Simulation summary

[r2SCAN] PtPd5Y6 (Cmmm, orthorhombic): reflectivity (450 nm) = 34 %, reflectivity (550 nm) = 47 %, reflectivity (633 nm) = 59 %, reflectivity (650 nm) = 60 %
[r²SCAN+rVV10] Zr5P2Te4 (R-3m, rhombohedral): mean Bader charge on zirconium atoms = 1.58 e, mean Bader charge on phosphorus atoms = -1.89 e, mean Bader charge on tellurium atoms = -1.03 e
[r²SCAN+rVV10] SrTeSe2 (Pm, monoclinic): number of electrons in occupied 5s states per Te atom = 1.9, occupied Te 5s band center relative to the valence band maximum = -11.06 eV, number of electrons in occupied 5p states per Te atom = 3.8, occupied Te 5p band center relative to the valence band maximum = -3.06 eV, number of electrons in occupied 4p states per Se atom = 4.8, occupied Se 4p band center relative to the valence band maximum = -2.49 eV
[r2SCAN] AuPd3As8 (R-3, rhombohedral): average interband ε₂ between 800 and 2500 nm = 25
[r2SCAN] Ag5Zr3 (P4/mmm, tetragonal): unscreened plasma frequency = 3.55 eV, rms electron group velocity at EF = 4.40 ×10⁵ m/s, interconnect figure of merit ρλ = 19.1 ×10⁻¹⁶ Ω m², ωp,min = 3.34 eV, largest intraband plasma frequency = 3.65 eV, electrical resistivity times electron mean free path (ρ·λ) for transport along the best axis = 17.1 ×10⁻¹⁶ Ω m²
[r2SCAN] PdNbHf2 (P4/mmm, tetragonal): Hf-5d N(EF) per eV per Hf atom = 0.71, Nb-4d N(EF) per eV per Nb atom = 1.17, Pd-4d N(EF) per eV per Pd atom = 0.17
[r2SCAN] Ru2TiGa (P4/mmm): elastic modulus c11 = 353 GPa, elastic modulus c12 = 182 GPa, elastic modulus c13 = 156 GPa, elastic modulus c33 = 381 GPa, elastic modulus c44 = 102 GPa, elastic modulus c66 = 112 GPa
[r²SCAN+U] BaCoO2Br (Cmcm): ΔE to next VB (same spin) = 0.39 eV
[r2SCAN] Zr2TiAg (P4/mmm): free-carrier plasma energy without interband screening = 3.26 eV, minimum Drude plasma frequency over polarization directions = 2.43 eV, lowest plasmon frequency = 13.74 eV, −ε1/ε2 at 633 nm = 0.49, solar energy absorption of an opaque layer = 36 %, light transmittance τv of a 10 nm layer = 21 %
[r2SCAN] Nb10Ge7 (P-3m1, trigonal): mean Bader charge on niobium atoms = 0.83 e, mean Bader charge on germanium atoms = -1.19 e
[r2SCAN] Bi2Ba3O7 (I4/mmm, tetragonal) (remark: metallic, and in good metals electrons carry most of the heat): ratio of bulk to shear moduli (K/G) = 2.02, longitudinal sound velocity vL = 4.85 km s⁻¹, transverse speed of sound = 2.65 km s⁻¹, Debye sound velocity vD = 2.95 km s⁻¹, Debye temperature = 338 K, theoretical minimum κL = 0.83 W m⁻¹ K⁻¹
[r2SCAN] Ga2In4Ca (Cmmm, orthorhombic): mean Bader basin volume V_Bader of Ca = 16.7 Å3, mean Bader basin volume V_Bader of In = 26.0 Å3, mean Bader basin volume V_Bader of Ga = 26.1 Å3
[HSE06] PtGeSe (Pca21): calculated direct band gap = 1.48 eV, calculated SOC-corrected band gap = 0.86 eV, calculated Eg^dir (with SOC) = 1.41 eV
[r2SCAN] Ga5Er3 (Pnma, orthorhombic): Er-5d N(EF) per eV per Er atom = 0.62, Ga-4s N(EF) per eV per Ga atom = 0.026, Ga-4p N(EF) per eV per Ga atom = 0.30
[r2SCAN] Pd7Au2 (P-31m): formation energy from the elements = -0.03 eV per atom
[r²SCAN+rVV10 shifted to the HSE06 gap] NaHIBr (Cm, monoclinic): refractive index along the b axis at 589 nm = 1.73, n(589 nm) for E ⊥ bc = 1.73, refractive index nc at 589 nm = 2.28